Computed values

Formula, Case, Functional, Remark, Result
a-In-Ga-O (cation ratio In:Ga = 3:1), "O atom (bonded to 3 In and 1 Ga; 2.94 Å from the defect) at an O vacancy holding two H (charge 0; as two H on metals; the missing O was bonded to 1 In and 2 Ga; nearest metals Ga at 1.8 Å, In at 2.2 Å, Ga at 2.5 Å, Ga at 2.9 Å and Ga at 3.5 Å)", r2SCAN, such values missed their lab check; a learned potential made the glass, quadrupole coupling C_Q of ¹⁷O 2.80 MHz; field-gradient asymmetry η 0.25
amorphous In-Ga-Zn-O (In:Ga:Zn = 4:2:3), "O atom (bonded to 2 In and 2 Zn; 3.50 Å from the defect) at interstitial H (charge +1; as a hydroxyl; nearest metals Zn at 2.2 Å, Zn at 2.6 Å, In at 2.6 Å, In at 2.7 Å and In at 2.8 Å)", HSE06 on r2SCAN geometries, such values missed their lab check; a learned potential made the glass, quadrupole coupling C_Q of ¹⁷O 1.64 MHz
amorphous In-Ga-Zn-O (In:Ga:Zn = 2:1:1), "O atom (bonded to 2 In, 1 Ga and 1 Zn at 1.84 to 2.21 Å), defect-free, quenched sample 4", r2SCAN with semicore states, such values missed their lab check; a learned potential made the glass, quadrupole coupling C_Q of ¹⁷O -2.60 MHz
amorphous In-Ga-Zn oxide (In:Ga:Zn = 1:1:4), "O atom (neighbours Ga at 1.89 Å (which has 4 O), Zn at 1.91 Å (4 O), In at 2.13 Å (5 O); 2.3 Å from the defect) at an O vacancy (charge +2; the missing O was bonded to 1 In, 1 Ga and 1 Zn; nearest metals In at 2.3 Å, Zn at 2.5 Å, Ga at 2.7 Å, In at 3.4 Å and In at 3.5 Å)", r2SCAN, such values missed their lab check; a learned potential made the glass, quadrupole coupling C_Q of ¹⁷O 5.18 MHz; field-gradient asymmetry η 0.66
low-density amorphous InGaZnO4 (4.75 g/cm³), "O atom (neighbours Ga at 1.83 Å (which has 3 O), In at 2.06 Å (6 O), In at 2.13 Å (5 O); 2.73 Å from the defect) at an O vacancy holding two H (charge 0; as two H on metals; the missing O was bonded to 1 In, 1 Ga and 1 Zn; nearest metals Ga at 2.0 Å, Zn at 2.2 Å, In at 2.2 Å, Ga at 3.0 Å and Zn at 3.7 Å)", HSE06 on r2SCAN geometries, such values missed their lab check; a learned potential made the glass, quadrupole coupling C_Q of ¹⁷O 4.95 MHz; field-gradient asymmetry η 0.46
amorphous In-Ga-Zn-O (In:Ga:Zn = 10:1:1), "O atom (bonded to 4 In at 2.15 to 2.42 Å), defect-free, quenched sample 3", HSE06 on r2SCAN geometries, such values missed their lab check; a learned potential made the glass, quadrupole coupling C_Q of ¹⁷O 3.19 MHz
amorphous In-Ga-Zn-O (In:Ga:Zn = 1:3:2), "O atom (bonded to 3 Ga; 2.62 Å from the defect) at an O vacancy holding one H (charge +1; as H on metal; the missing O was bonded to 3 Ga; nearest metals Ga at 1.7 Å, Ga at 2.0 Å, Ga at 2.2 Å, Ga at 3.5 Å and Ga at 3.5 Å)", r2SCAN, such values missed their lab check; a learned potential made the glass, quadrupole coupling C_Q of ¹⁷O 4.66 MHz; field-gradient asymmetry η 0.64
amorphous In-Ga-Zn-O (In:Ga:Zn = 2:3:1), "O atom (bonded to 1 Ga and 2 Zn at 1.84 to 1.97 Å), defect-free, quenched sample 1", LAK on r2SCAN geometries, such values missed their lab check; a learned potential made the glass, quadrupole coupling C_Q of ¹⁷O 4.27 MHz
amorphous In-Ga-Zn oxide (In:Ga:Zn = 3:2:1), "O atom (bonded to 1 In, 1 Ga and 1 Zn at 1.86 to 2.13 Å), defect-free, quenched sample 1", r2SCAN with semicore states, such values missed their lab check; a learned potential made the glass, quadrupole coupling C_Q of ¹⁷O 5.06 MHz
a-In-Zn-O (cation ratio In:Zn = 1:3), "O atom (bonded to 3 In and 1 Zn; 3.97 Å from the defect) at interstitial H (charge -1; as H on metal; nearest metals Zn at 1.6 Å, Zn at 1.7 Å, In at 2.7 Å, Zn at 2.7 Å and In at 2.8 Å)", LAK on r2SCAN geometries, such values missed their lab check; a learned potential made the glass; usually not the lowest form at this charge, quadrupole coupling C_Q of ¹⁷O 3.54 MHz
am-In2O3, "O atom (bonded to 4 In; 3.00 Å from the defect) at interstitial H (charge -1; as H on metal; nearest metals In at 1.8 Å, In at 1.9 Å, In at 2.8 Å, In at 2.9 Å and In at 3.5 Å)", r2SCAN, such values missed their lab check; a learned potential made the glass; usually not the lowest form at this charge, quadrupole coupling C_Q of ¹⁷O -2.72 MHz; field-gradient asymmetry η 0.63
amorphous In-Ga-Zn-O (In:Ga:Zn = 5:1:6), "O atom (bonded to 4 Zn; 3.39 Å from the defect) at an O vacancy holding one H (charge +1; as H on metal; the missing O was bonded to 2 In and 2 Zn; nearest metals Zn at 2.0 Å, In at 2.3 Å, Zn at 2.4 Å, In at 2.5 Å and Zn at 2.9 Å)", HSE06 on r2SCAN geometries, such values missed their lab check; a learned potential made the glass, quadrupole coupling C_Q of ¹⁷O 1.68 MHz
a-In-Ga-O (cation ratio In:Ga = 2:1), "O atom (bonded to 2 In and 1 Ga at 1.86 to 2.19 Å), defect-free, quenched sample 2", HSE06 on r2SCAN geometries, such values missed their lab check; a learned potential made the glass, quadrupole coupling C_Q of ¹⁷O 5.74 MHz
amorphous In-Ga-Zn-O (In:Ga:Zn = 1:2:1), "O atom (bonded to 1 In, 2 Ga and 1 Zn; 2.40 Å from the defect) at an O vacancy holding two H (charge +2; as one H on metal and a hydroxyl; the missing O was bonded to 1 Ga and 3 Zn; nearest metals Zn at 1.8 Å, Zn at 1.9 Å, Zn at 2.1 Å, Ga at 2.4 Å and In at 3.4 Å)", r2SCAN, such values missed their lab check; a learned potential made the glass, quadrupole coupling C_Q of ¹⁷O -3.13 MHz; field-gradient asymmetry η 0.61
amorphous In-Ga-Zn oxide (In:Ga:Zn = 4:1:1), "O atom (bonded to 2 In and 1 Ga at 1.99 to 2.12 Å), defect-free, quenched sample 1", LAK on r2SCAN geometries, such values missed their lab check; a learned potential made the glass, quadrupole coupling C_Q of ¹⁷O 3.65 MHz
a-In-Ga-O (cation ratio In:Ga = 1:5), "O atom (bonded to 1 In and 3 Ga; 2.96 Å from the defect) at interstitial H (charge -1; as a hydroxyl; nearest metals Ga at 2.5 Å, In at 2.5 Å, Ga at 2.5 Å, Ga at 2.8 Å and In at 2.9 Å)", r2SCAN, "such values missed their lab check; a learned potential made the glass; metals trap two of the electrons, and in HSE06 such forms are almost never as stable as charge +1", quadrupole coupling C_Q of ¹⁷O -2.20 MHz; field-gradient asymmetry η 0.75